The vacancy–vacancy complex (v(Si)–v(Si)) in diamond cubic silicon (total magnetic moment 1 μB for q = +1 and 0 μB for q = 0) was studied in HSE (remark: may be a broken-symmetry spin state), where its transition level above valence band (+1/0) equals 0.17 eV and its transition level below conduction band (+1/0) equals 0.96 eV.
Within harmonic transition-state theory on rev-vdW-DF2, splitting of adsorbed cyclo[CH(SiI3)CHCHCHCH] into adsorbed Cp and adsorbed SiI3 on the Si-terminated (111) facet of CoSi2 (remark: this method missed its lab check on barriers) is found to have a log10 of the forward rate constant in s⁻¹ (200 °C) of 3.5, a log10 of the forward rate constant in s⁻¹ (300 °C) of 5.4, a log10 of the forward rate constant in s⁻¹ (400 °C) of 6.8, a log10 of the backward rate constant in s⁻¹ (300 °C, per site at unit coverages) of -2.6 and a log10 of the reaction probability per collision from the gas (300 °C) of -4.8.
Within r²SCAN+rVV10, GaEt3 adsorbed on bare Cu(111) (undissociated, 1.14 molecules/nm²) is found to have a shortest bond from adsorbate Ga to surface Cu of 2.66 Å, a largest change in Ga-C bond length on adsorption of 0.057 Å and a largest change in C-H bond length on adsorption of 0.012 Å.
Within r²SCAN+rVV10, the coincidence interface of Cu(111) with Ta-terminated WC-type TaN(0001) (matched at 4:3 surface cells, rotated by 30°, TaN strained by -0.6% and -0.6%) (remark: not checked against measurements; an idealized interface) is found to have a work of cleaving inside the Cu, leaving its interfacial layer attached of 3.70 J/m².
decomposition of adsorbed CCCHCC to adsorbed CHCC and adsorbed C2 on Al/Ni-terminated NiAl(110) was studied in rev-vdW-DF2, where its C-C distance in the transition state (breaking bond) equals 2.26 Å, its magnitude of the transition state's imaginary frequency (rigid slab) equals 273 cm-1, its net Bader charge on the adsorbate in the transition state equals -2.98 e and its zero-point correction to the forward barrier equals -0.07 eV.
the F⁻ + NbF4(AsH3)⁺ ion-pair channel of gas-phase NbF5(AsH3) under electron impact was studied in ωB97M-V//ωB97X-D3(BJ) (remark: not checked against measurements), where its thermochemical threshold energy at 0 K equals 9.35 eV.
solid Ga(iPr-guan)3 (molecular solid, P-1, 2 f.u. per primitive cell, assumed isostructural with the indium analogue) was studied in rev-vdW-DF2 (remark: this method missed its lab check on differences between like compounds; this functional's sublimation energies depend on the pseudopotentials), where its static sublimation energy (no vibrations) equals 150.8 kJ/mol, its sublimation enthalpy at 298 K (estimated as the static energy minus 2RT) equals 145.8 kJ/mol, its energy to separate the crystal into unrelaxed molecules equals 157.8 kJ/mol and its energy change of a free molecule on relaxing from its shape in the crystal equals -7.0 kJ/mol.
SiH2Cl2* ⟶ SiH2Cl* + Cl* at the Ni-terminated (100) facet of δ-phase Ni2Si (lattice constants b < a < c) was studied in optB88-vdW//rev-vdW-DF2 (remark: not checked against measurements), where its reaction energy (each species adsorbed separately) equals -0.45 eV.
an N dangling bond (backed by two Si and one Ga) near the interface of Si3N4 on the polar faces of GaN (1.3 Å into the amorphous Si3N4 from interface 1, the Ga face, (0001), of GaN against Si3N4, total charge +1, reaction: N-H + H on an anion → bare N + H2) was studied in r²SCAN (remark: one path at one site in one model; more than one step, with one saddle converged; a lower spin state wasn't relaxed; no saddle lies above both ends; not checked against measurements), where its forward barrier equals 4.36 eV and its reverse barrier equals 0.00 eV.
Al(N(CH3)3) adsorbed on Rh(111) was studied in optB88-vdW//rev-vdW-DF2 (remark: the same calculation in rev-vdW-DF2 missed its lab check), where its formation energy (against Al(s), CH4(g), NH3(g) and H2(g)) equals -0.24 eV.
gaseous HfF4(CO) (name: carbonyltetrafluorohafnium) was studied in ωB97M-V//ωB97X-D3(BJ) (remark: DFT may falsely share the charge between the ion's pieces), where its change in the cation's energy on relaxing from the neutral's geometry (the cation is in loosely held pieces) equals -1.71 eV.
Within rev-vdW-DF2, cyclo[CCCH(O)CHCH]* → CCHCHCH(C)O* on Ru(10-11) (remark: the saddle has no imaginary mode on a rigid slab; DFT didn't follow the whole path) is found to have a C-C distance in the transition state (breaking bond) of 2.00 Å, a net Bader charge on the adsorbate in the transition state of -1.22 e and a zero-point correction to the forward barrier of -0.08 eV.